When a sheet of InSe is calculated with r2SCAN meta-GGA, the ionization energy is 6.22 eV.
We ran DFT (PBEsol) on a 2D form of ScSb3Se4Te2 (remark: doubtful) and found that its ionization energy is 5.59 eV.
When a 2D form of tin disulfide (+1% biaxial strain in its plane) is calculated with DFT (PBEsol), the ionization energy is 6.83 eV.
We ran HSE06 hybrid DFT on a 2D form of As5P (+3% biaxial strain in its plane) (remark: doubtful) and found that its ionization energy is 4.70 eV.
When a 2D form of ZrSnS2Se2 (-1% biaxial strain in its plane) is calculated with r²SCAN+rVV10 (remark: doubtful), the ionization energy is 6.36 eV.
We ran r2SCAN meta-GGA on a 2D form of GeBiSbTe4 and found that its ionization energy is 5.14 eV.
When a 2D form of SnZnSe2 (+2.4% biaxial strain in its plane) is calculated with r2SCAN meta-GGA (remark: doubtful), the ionization energy is 5.66 eV.
When a 2D form of ordered GeSe0.5Te0.5 (-0.75% biaxial strain in its plane) is calculated with HSE06 hybrid DFT, the ionization energy is 4.46 eV.
When a 2D form of GaB3N2P2 (-2% uniaxial strain in its plane, at right angles to a shortest lattice vector) is calculated with vdW-DF3-opt2 (remark: doubtful: the cell may not be fully relaxed), the ionization energy is 5.43 eV.
We ran HSE06 hybrid DFT on a 2D form of ordered SnSe0.5Te0.5 (-1.2% biaxial strain in its plane) and found that its ionization energy is 4.06 eV.
When a 2D form of americium oxybromide (+1.5% biaxial strain in its plane) is calculated with PBEsol+U, the ionization energy is 6.58 eV.
We ran HSE06 hybrid DFT on a 2D form of CoCrS2Br2 and found that its ionization energy is 6.64 eV.
We ran r2SCAN meta-GGA on a 2D form of ordered MoSSe0.5Te0.5 (+1.6% biaxial strain in its plane) (remark: doubtful) and found that its ionization energy is 5.82 eV.
When a sheet of Ge2Bi2S5 is calculated with HSE06 hybrid DFT, the ionization energy is 6.19 eV.
We ran mTASK on a 2D form of ScGeBiTe4 (+0.5% biaxial strain in its plane) (remark: doubtful) and found that its ionization energy is 6.03 eV.
When a sheet of WCrO6 is calculated with HSE06 hybrid DFT (remark: doubtful), the ionization energy is 10.18 eV.